Computed values

Compound	Case	Theory	Remark	Result
α-cristobalite SiO2(101) with 4.9 single silanols per nm²	band of the Mo-N stretch of NH2 bonded to Mo (mixed with the wag of NH2 bonded to Mo; one mode per cell) at the reacting site after the step O-MoCl4* + NH3 → O-MoCl3(NH2)* + HCl (earlier: MoCl5 binds at O-H and loses Cl as HCl), 1.6 nm² cell	r2SCAN+rVV10	such values missed their lab check in r2SCAN+rVV10; the product may have lower forms	harmonic normal-mode frequency 673 cm-1
gas-phase dissociation n-C3F7OCH3 → n-C3F7 + OCH3	parent molecule: heptafluoropropyl methyl ether	B2GP-PLYP-D3(BJ)//ωB97X-D3(BJ)	not checked against measurements	bond strength (BDE, 0 K) 4.18 eV